* cesium palladium rhodium fluoride (CsPdRhF$_6$) [Imma, orthorhombic]: r2SCAN effective hole mass parallel to b 4.9 m_0, hole eff. mass (c direction) 19 m_0, hole effective mass along the a axis 38 m_0
* yttrium silver titanium selenide (Y$_3$Ag$_3$TiSe$_8$) [R-3m, rhombohedral]: r2SCAN+rVV10 m* of holes parallel to the (001) plane 0.63 m_0, hole eff. mass (c direction) 0.48 m_0
* potassium lanthanum niobium oxide (K$_2$LaNb$_5$O$_{15}$) [P4/mbm, tetragonal]: r2SCAN m* of holes parallel to the (001) plane 8.4 m_0, hole eff. mass (c direction) 1.5 m_0
* C$_{12}$H$_9$CoO$_4$ [C2/c, monoclinic]: r2SCAN+rVV10 effective mass of holes in a direction inclined at 8° to [10−1] 8.2 m_0, effective mass of holes in the plane normal to that direction 10 m_0
* Fr4Ca3H10 [I4/mmm]: r2SCAN m* of holes parallel to the (001) plane 0.98 m_0, hole eff. mass (c direction) 15 m_0
* α-dicobalt diphosphate: r2SCAN+U effective hole mass parallel to b 10 m_0, effective mass of holes in a direction inclined at 4° to [10−1] 12 m_0, effective mass of holes in a direction inclined at 12° to [101] 28 m_0
* CsTlSO$_4$ [Cmcm, orthorhombic]: r2SCAN hole eff. mass (c direction) 0.86 m_0, effective hole mass parallel to b 1.2 m_0, hole effective mass along the a axis 6.8 m_0
* ZnBeSi$_2$N$_4$ [I-4, tetragonal]: r2SCAN m* of holes parallel to the (001) plane 1.5 m_0, hole eff. mass (c direction) 26 m_0
* SrPr2Sc2O7 [I4/mmm]: r2SCAN m* of holes parallel to the (001) plane 2.6 m_0, hole eff. mass (c direction) 1.2 m_0
* CeCu2S4Tl2 [C2/m, #12]: r2SCAN effective hole mass parallel to b 0.70 m_0, hole mass 14° off the a-axis 14 m_0, hole effective mass at 14° from the normal to the ab plane 35 m_0
* Cs$_4$GeBr$_6$ [R-3c, rhombohedral]: r2SCAN+rVV10 m* of holes parallel to the (001) plane 4.8 m_0, hole eff. mass (c direction) 16 m_0
* CaRhTeO$_6$ [P-31c, trigonal]: r2SCAN m* of holes parallel to the (001) plane 3.0 m_0, hole eff. mass (c direction) 10 m_0